First-principles data

We ran PBEsol on ordered RbAgSe0.5Te0.5 in P-6m2 and found that its isotropic shear modulus μ (Hill approximation) is 15.80 GPa, its Young's modulus (Voigt–Reuss–Hill average) is 40.13 GPa, its elastic tensor component C11 is 75.00 GPa, its elastic tensor component C12 is 37.39 GPa, its elastic tensor component C13 is 11.83 GPa and its elastic tensor component C33 is 29.58 GPa.

We ran SevenNet-l3i5 (machine-learned potential) on CdHg5Te6 in P31m and found that its isotropic shear modulus μ (Hill approximation) is 11.43 GPa, its Young's modulus (Voigt–Reuss–Hill average) is 30.79 GPa, its maximum phonon frequency at Γ (simulation cell) is 133.1 1/cm, its enthalpy of mixing ΔH_mix from the P63mc end members CdTe and HgTe is 1.866 meV/atom, its Hill-averaged Poisson ratio is 0.347 and its isotropic aggregate VP is 2.634 km/s.

We ran MACE-MPA-0 (machine-learned potential) on Ba2NaO3 in Immm and found that its isotropic shear modulus μ (Hill approximation) is 20.89 GPa, its Young's modulus (Voigt–Reuss–Hill average) is 54.85 GPa, its Hill-averaged Poisson ratio is 0.313, its isotropic aggregate VP is 3.926 km/s, its S-wave velocity of the polycrystalline material is 2.049 km/s and its Debye temperature from elastic constants is 254.8 K.

We ran PBEsol on Ga2Te5 in I4/m and found that its isotropic shear modulus μ (Hill approximation) is 19.82 GPa, its Young's modulus (Voigt–Reuss–Hill average) is 46.15 GPa, its elastic tensor component C11 is 50.38 GPa, its elastic tensor component C12 is 2.22 GPa and its elastic tensor component C13 is 9.52 GPa.

When Y2GaCu3O6 in C2/m is calculated with MACE-MPA-0 (machine-learned potential), the isotropic shear modulus μ (Hill approximation) is 36.81 GPa, the Young's modulus (Voigt–Reuss–Hill average) is 99.83 GPa, the maximum phonon frequency at Γ (simulation cell) is 635.0 1/cm, the Hill-averaged Poisson ratio is 0.356, the isotropic aggregate VP is 5.635 km/s and the S-wave velocity of the polycrystalline material is 2.664 km/s.

We ran PBEsol on half-Heusler YNiBi and found that its isotropic shear modulus μ (Hill approximation) is 55.16 GPa, its Young's modulus (Voigt–Reuss–Hill average) is 137.5 GPa, its elastic tensor component C11 is 184.8 GPa, its elastic tensor component C12 is 43.19 GPa and its elastic tensor component C44 is 46.63 GPa.

We ran EAM (force field) on Ti4W in I4/m and found that its isotropic shear modulus μ (Hill approximation) is 52.21 GPa, its Young's modulus (Voigt–Reuss–Hill average) is 140.1 GPa, its elastic tensor component C11 is 220.5 GPa, its elastic tensor component C12 is 84.40 GPa, its elastic tensor component C13 is 129.4 GPa and its elastic tensor component C33 is 206.1 GPa.

We ran PET-OMat-S (machine-learned potential) on Ir5Cd in P4/mmm and found that its isotropic shear modulus μ (Hill approximation) is 119.9 GPa, its Young's modulus (Voigt–Reuss–Hill average) is 310.0 GPa, its elastic tensor component C11 is 481.3 GPa, its elastic tensor component C12 is 129.1 GPa, its elastic tensor component C13 is 165.2 GPa and its elastic tensor component C33 is 373.2 GPa.

When Sc2AlN3 in Immm is calculated with PET-OMAD-S (machine-learned potential), the isotropic shear modulus μ (Hill approximation) is 158.7 GPa, the Young's modulus (Voigt–Reuss–Hill average) is 382.2 GPa, the Hill-averaged Poisson ratio is 0.204, the isotropic aggregate VP is 9.983 km/s, the S-wave velocity of the polycrystalline material is 6.088 km/s and the Debye temperature from elastic constants is 921.0 K.

We ran PET-OMat-S (machine-learned potential) on RbLi2AsBr6 in R-3 and found that its isotropic shear modulus μ (Hill approximation) is 6.06 GPa, its Young's modulus (Voigt–Reuss–Hill average) is 15.51 GPa, its elastic tensor component C11 is 27.67 GPa, its elastic tensor component C12 is 8.82 GPa, its elastic tensor component C13 is 5.07 GPa and its elastic tensor component C33 is 16.74 GPa.

When WMoRuCo in Pmm2 is calculated with MACE-MPA-0 (machine-learned potential), the isotropic shear modulus μ (Hill approximation) is 85.26 GPa, the Young's modulus (Voigt–Reuss–Hill average) is 229.3 GPa, the Hill-averaged Poisson ratio is 0.344, the isotropic aggregate VP is 5.254 km/s, the S-wave velocity of the polycrystalline material is 2.559 km/s and the Debye temperature from elastic constants is 355.0 K.

We ran PET-OMAD-S (machine-learned potential) on HfSi5Mo2Ru4 in I4/mmm and found that its isotropic shear modulus μ (Hill approximation) is 93.06 GPa, its Young's modulus (Voigt–Reuss–Hill average) is 246.9 GPa, its elastic tensor component C11 is 349.7 GPa, its elastic tensor component C12 is 187.2 GPa, its elastic tensor component C13 is 177.9 GPa and its elastic tensor component C33 is 353.6 GPa.

When SrPbZn2O2S2 in P3m1 is calculated with rVV10, the isotropic shear modulus μ (Hill approximation) is 28.78 GPa, the Young's modulus (Voigt–Reuss–Hill average) is 75.63 GPa, the elastic tensor component C11 is 110.8 GPa, the elastic tensor component C12 is 51.75 GPa and the elastic tensor component C13 is 47.70 GPa.

We ran SevenNet-l3i5 (machine-learned potential) on RuAl5 in I4/mcm and found that its isotropic shear modulus μ (Hill approximation) is 28.77 GPa, its Young's modulus (Voigt–Reuss–Hill average) is 79.07 GPa, its elastic tensor component C11 is 132.9 GPa, its elastic tensor component C12 is 89.68 GPa, its elastic tensor component C13 is 74.95 GPa and its elastic tensor component C33 is 208.2 GPa.

When ordered Cd0.25Zn0.75Se0.75Te0.25 in R3m is calculated with PET-MAD-S 1.6 (machine-learned potential), the isotropic shear modulus μ (Hill approximation) is 23.80 GPa, the Young's modulus (Voigt–Reuss–Hill average) is 62.04 GPa, the elastic tensor component C11 is 88.18 GPa, the elastic tensor component C12 is 35.29 GPa, the elastic tensor component C13 is 31.51 GPa and the elastic tensor component C33 is 101.5 GPa.

We ran PET-OMAD-S (machine-learned potential) on MgAg4P2 in P4_2/mnm and found that its isotropic shear modulus μ (Hill approximation) is 23.87 GPa, its Young's modulus (Voigt–Reuss–Hill average) is 65.49 GPa, its elastic tensor component C11 is 123.2 GPa, its elastic tensor component C12 is 68.78 GPa, its elastic tensor component C13 is 63.83 GPa and its elastic tensor component C33 is 128.0 GPa.